At the harmonic transition-state theory on r2SCAN+rVV10//rev-vdW-DF2 level, the reaction hfac* + NH3* → Hhfac* + NH2* on Ru(0001) (Hhfac: hexafluoroacetylacetone (enol), hfac: hexafluoroacetylacetonate) (remark: the same calculation in rev-vdW-DF2 missed its lab check on barriers; a lower minimum lies just before the saddle) shows a log10 of the forward reaction rate per site in s⁻¹ at unit coverages and 200 °C of 3.2, a log10 of the forward reaction rate per site in s⁻¹ at unit coverages and 300 °C of 4.7 and a log10 of the forward reaction rate per site in s⁻¹ at unit coverages and 400 °C of 5.8.

At the harmonic transition-state theory on r2SCAN+rVV10//rev-vdW-DF2 level, Mo(CH3C(O)CC(CH3)O)* → Mo* + CH3C(O)CC(CH3)O* on Mo(110) (remark: the same calculation in rev-vdW-DF2 missed its lab check on barriers) shows a log10(k1/s⁻¹), forward step, T = 200 °C of 6.9, a log10(k1/s⁻¹), forward step, T = 300 °C of 7.9, a log10(k1/s⁻¹), forward step, T = 400 °C of 8.6 and a lg(k_rev/s⁻¹) at 300 °C, site-normalised, unit coverages of 4.6.